* monoclinic KSeO$_{2}$Cl in P2$_{1}$/m, no. 11: r²SCAN shifted to the HSE06 gap Abbe number 6.4
* amorphous Si4O5N2, Si on O's site, mean over sites, Fermi level at the valence band's top, against Si and O2 molecules: r2SCAN meta-GGA (remark: the same calculation in HSE06 failed its lab check in oxides; a learned potential made the glass) E$_{form}$ for charge state +2 5.88 eV, E$_{form}$ for charge state +1 6.45 eV, E$_{form}$ for charge state 0 7.59 eV, E$_{form}$ for charge state -1 10.57 eV, E$_{form}$ for charge state -2 14.50 eV
* tetragonal NbTiO$_{4}$ in I-4m2, no. 119: r²SCAN+U average QTAIM atomic volume of Ti 7.9 Å³, average QTAIM atomic volume of Nb 9.4 Å³, average QTAIM atomic volume of O 14.5 Å³
* tetragonal GaPd$_{6}$Fe in P4/mmm, no. 123: r²SCAN+SOC magnetocrystalline anisotropy constant -0.26 MJ/m³, magneto-crystalline anisotropy energy E$_{MCA}$ -0.19 meV per magnetic atom
* monoclinic In$_{5}$Au$_{2}$La$_{4}$ in P2/m, no. 10, Au-197 Moessbauer spectrometry: r2SCAN meta-GGA ΔE$_{Q}$(Au) 2.78 mm/s, electric field gradient V$_{zz}$ at Au 25.9 ×10²¹ V/m², asymmetry parameter η of the Au EFG tensor 0.24
* orthorhombic InZnON in Pmc2$_{1}$, no. 26, holes: HSE06+SOC maximum S²σ/τ at room temperature 16 ×10¹⁰ W/(m K² s), maximum S²σ/τ at 600 K 43 ×10¹⁰ W/(m K² s), maximum S²σ/τ at 900 K 70 ×10¹⁰ W/(m K² s)
* triclinic C$_{12}$H$_{18}$Cl$_{2}$N$_{2}$O$_{2}$ in P-1, no. 2: r²SCAN+rVV10 shifted to the HSE06 gap direct absorption edge (α = 10 μm⁻¹) 5.29 eV
* Sr3In4Pb in Cmcm: r²SCAN+SOC (remark: The undoped crystal's own electrons and holes change the coefficient by 10 μV/K or more up to 10²⁰ per cm³ at 300 K, up to 10²¹ at 600 K and up to 10²¹ at 900 K, and the second set's often at heavier doping and lower temperature too. Those values hang on the overlap, and on giving electrons and holes the same relaxation time. r2SCAN can close a real gap. HSE06 gives these bands no gap) S$_{undoped}$(300 K) 1 μV/K, S$_{undoped}$(600 K) 2 μV/K, S$_{undoped}$(900 K) 3 μV/K